Calculated properties

Fd-3m Ge(110) on F-43m GaAs(110) was studied in r²SCAN+rVV10 with HSE06 band edges, where its valence band offset ΔEv (positive if lower in the substrate) equals 0.589 eV and its conduction band offset ΔEc (positive if lower in the substrate) equals -0.0463 eV. In the lab, the interface of GaAs with Ge shows a conduction band offset of 0.15 eV (in size, single crystal, approximate, non-degenerate Ge on non-degenerate GaAs, from heterojunction electrical characteristics). In the lab, the interface of Ge with GaAs shows a valence band offset of 0.49 eV (Ge's edge is the higher, average over several GaAs faces, amorphous and crystalline Ge, photoemission).
BaO(100) [Fm-3m] on Sr3Sn2O7(100) [Cmcm] was studied in r²SCAN+rVV10 with HSE06 band edges, where its valence band offset ΔEv (positive if lower in the substrate) equals 0.713 eV and its conduction band offset ΔEc (positive if lower in the substrate) equals -0.190 eV.
Within r²SCAN+rVV10 with HSE06 band edges, P63/mmc WS2(0001) on Pmmm KAuO2(001) is found to have a valence band offset ΔEv (positive if lower in the substrate) of 0.0766 eV and a conduction band offset ΔEc (positive if lower in the substrate) of -1.32 eV.
Within r²SCAN+rVV10 with HSE06 band edges, I41/amd YVO4(100) on R-3c In5Cl9(10-11) is found to have a valence band offset ΔEv (positive if lower in the substrate) of -1.86 eV and a conduction band offset ΔEc (positive if lower in the substrate) of -1.09 eV.
I-42m Ag2ZnSnS4(001) on Amm2 BaTiO3(100) was studied in r²SCAN+rVV10 with HSE06 band edges, where its valence band offset ΔEv (positive if lower in the substrate) equals 1.67 eV and its conduction band offset ΔEc (positive if lower in the substrate) equals -0.520 eV.
Within r²SCAN+rVV10 with HSE06 band edges, Fm-3m KI(100) on I-42d CuAlS2(103) is found to have a valence band offset ΔEv (positive if lower in the substrate) of -1.15 eV and a conduction band offset ΔEc (positive if lower in the substrate) of 0.430 eV.
Within r²SCAN+rVV10 with HSE06 band edges, CaMg2N2(10-11) [P-3m1] on CaO(100) [Fm-3m] is found to have a valence band offset ΔEv (positive if lower in the substrate) of 2.32 eV and a conduction band offset ΔEc (positive if lower in the substrate) of 0.311 eV.
SrMg2Sb2(0001) [P-3m1] on GaAs(111)B [F-43m] was studied in r²SCAN+rVV10 with HSE06 band edges, where its valence band offset ΔEv (positive if lower in the substrate) equals -0.549 eV and its conduction band offset ΔEc (positive if lower in the substrate) equals -0.560 eV.
Within r²SCAN+rVV10 with HSE06 band edges, RbLuO2(0001) [R-3m] on Ge(111) [Fd-3m] is found to have a valence band offset ΔEv (positive if lower in the substrate) of -1.05 eV and a conduction band offset ΔEc (positive if lower in the substrate) of 3.45 eV.
MgPdF6(11-20) [R-3] on In2Ge2O7(110) [C2/m] was studied in r²SCAN+rVV10 with HSE06 band edges, where its valence band offset ΔEv (positive if lower in the substrate) equals -1.70 eV and its conduction band offset ΔEc (positive if lower in the substrate) equals -1.34 eV.
Within r²SCAN+rVV10 with HSE06 band edges, AgScSe2(10-10) [P-3m1] on ZnO(0001)A [P6_3mc] is found to have a valence band offset ΔEv (positive if lower in the substrate) of 1.94 eV and a conduction band offset ΔEc (positive if lower in the substrate) of 0.771 eV.
BeAl2O4(010) [Pnma] on BeO(11-20) [P6_3mc], lattice match 2 was studied in r²SCAN+rVV10 with HSE06 band edges, where its valence band offset ΔEv (positive if lower in the substrate) equals -0.609 eV and its conduction band offset ΔEc (positive if lower in the substrate) equals -1.80 eV.
Within r²SCAN+rVV10 with HSE06 band edges, BaCu2O2(112) [I4_1/amd] on Si(111) [Fd-3m] is found to have a valence band offset ΔEv (positive if lower in the substrate) of -1.60 eV and a conduction band offset ΔEc (positive if lower in the substrate) of -0.133 eV.
Sc2O2S(0001) [P6_3/mmc] on Cu2CdGeS4(110) [Pmn2_1] was studied in r²SCAN+rVV10 with HSE06 band edges, where its valence band offset ΔEv (positive if lower in the substrate) equals -0.791 eV and its conduction band offset ΔEc (positive if lower in the substrate) equals 0.754 eV.
YTaO4(001) [P2/c] on MgS(100) [Fm-3m] was studied in r²SCAN+rVV10 with HSE06 band edges, where its valence band offset ΔEv (positive if lower in the substrate) equals -2.53 eV and its conduction band offset ΔEc (positive if lower in the substrate) equals -0.737 eV.
Within r²SCAN+rVV10 with HSE06 band edges, BiOF(001) [P4/nmm] on HfO2(001) [P4_2/nmc] is found to have a valence band offset ΔEv (positive if lower in the substrate) of -0.127 eV and a conduction band offset ΔEc (positive if lower in the substrate) of -2.23 eV.
Within r²SCAN+rVV10 with HSE06 band edges, HfS2(0001) [P-3m1] on Si3N4(10-10) [P31c] is found to have a valence band offset ΔEv (positive if lower in the substrate) of -0.917 eV and a conduction band offset ΔEc (positive if lower in the substrate) of -5.21 eV.
Within r²SCAN+rVV10 with HSE06 band edges, P63/mmc MoS2(0001) on R-3m B(10-11) is found to have a valence band offset ΔEv (positive if lower in the substrate) of -0.482 eV and a conduction band offset ΔEc (positive if lower in the substrate) of -1.09 eV.
PtP2(100) [Pa-3] on SrS2(112) [I4/mcm] was studied in r²SCAN+rVV10 with HSE06 band edges, where its valence band offset ΔEv (positive if lower in the substrate) equals 0.266 eV and its conduction band offset ΔEc (positive if lower in the substrate) equals -0.352 eV.
AgScO2(11-20) [R-3m] on TiO2(100) [P4_2/mnm], lattice match 3 was studied in r²SCAN+rVV10 with HSE06 band edges, where its valence band offset ΔEv (positive if lower in the substrate) equals 1.25 eV and its conduction band offset ΔEc (positive if lower in the substrate) equals 1.40 eV.
LiRhO2(10-14) [R-3m] on SrF2(110) [Fm-3m] was studied in r²SCAN+rVV10 with HSE06 band edges, where its valence band offset ΔEv (positive if lower in the substrate) equals 4.32 eV and its conduction band offset ΔEc (positive if lower in the substrate) equals -1.37 eV.
Within r²SCAN+rVV10 with HSE06 band edges, TiPtSn(110) [F-43m] on ZrO2(100) [P4_2/nmc] is found to have a valence band offset ΔEv (positive if lower in the substrate) of 3.88 eV and a conduction band offset ΔEc (positive if lower in the substrate) of -0.604 eV.
I23 Bi12GeO20(100) on C2/c BiVO4(010) was studied in r²SCAN+rVV10 with HSE06 band edges, where its valence band offset ΔEv (positive if lower in the substrate) equals 0.272 eV and its conduction band offset ΔEc (positive if lower in the substrate) equals 0.505 eV.
AlN(10-10) [P6_3mc] on Li2PdO2(011) [Immm] was studied in r²SCAN+rVV10 with HSE06 band edges, where its valence band offset ΔEv (positive if lower in the substrate) equals 0.933 eV and its conduction band offset ΔEc (positive if lower in the substrate) equals 3.33 eV.
Zn2PN3(100) [Cmc2_1] on CdCN2(01-12) [R-3m] was studied in r²SCAN+rVV10 with HSE06 band edges, where its valence band offset ΔEv (positive if lower in the substrate) equals 0.545 eV and its conduction band offset ΔEc (positive if lower in the substrate) equals 1.16 eV.
Within r²SCAN+rVV10 with HSE06 band edges, RbLuSe2(0001) [R-3m] on BaSnO3(100) [Pm-3m] is found to have a valence band offset ΔEv (positive if lower in the substrate) of 2.48 eV and a conduction band offset ΔEc (positive if lower in the substrate) of 2.55 eV.
Within r²SCAN+rVV10 with HSE06 band edges, BaO(100) [Fm-3m] on CaZrO3(010) [Pnma] is found to have a valence band offset ΔEv (positive if lower in the substrate) of 0.523 eV and a conduction band offset ΔEc (positive if lower in the substrate) of -1.88 eV.
Within r²SCAN+rVV10 with HSE06 band edges, AlP(110) [F-43m] on ZnTe(110) [F-43m] is found to have a valence band offset ΔEv (positive if lower in the substrate) of -0.600 eV and a conduction band offset ΔEc (positive if lower in the substrate) of -0.368 eV.
Ba3As2O8(01-12) [R-3m] on CuGaSe2(110) [I-42d] was studied in r²SCAN+rVV10 with HSE06 band edges, where its valence band offset ΔEv (positive if lower in the substrate) equals -3.20 eV and its conduction band offset ΔEc (positive if lower in the substrate) equals 1.71 eV.
RbGeI3(110) [Pm-3m] on CuGaS2(101) [I-42d] was studied in r²SCAN+rVV10 with HSE06 band edges, where its valence band offset ΔEv (positive if lower in the substrate) equals 0.206 eV and its conduction band offset ΔEc (positive if lower in the substrate) equals -1.62 eV.
Within r²SCAN+rVV10 with HSE06 band edges, Fdd2 PdF4(100) on P42/mnm SnO2(101) is found to have a valence band offset ΔEv (positive if lower in the substrate) of -0.375 eV and a conduction band offset ΔEc (positive if lower in the substrate) of -0.272 eV.
Within r²SCAN+rVV10 with HSE06 band edges, P-4m2 AlGaAs2(112) [zincblende (110)] on Pm-3m RbCaF3(110) is found to have a valence band offset ΔEv (positive if lower in the substrate) of 5.71 eV and a conduction band offset ΔEc (positive if lower in the substrate) of -1.26 eV.